DFT results

r²SCAN gives Ga3Pd4 [R-3] a volume-specific absorption cross-section σ_abs/V of a small sphere in H₂O (400–700 nm) of 19 μm²/μm³ and a volume-specific absorption cross-section σ_abs/V of a small sphere in H₂O (700–1350 nm) of 4.2 μm²/μm³. r²SCAN gives YZn9Al2 [I41/amd] a volume-specific absorption cross-section σ_abs/V of a small sphere in H₂O (400–700 nm) of 7.5 μm²/μm³ and a volume-specific absorption cross-section σ_abs/V of a small sphere in H₂O (700–1350 nm) of 2.6 μm²/μm³.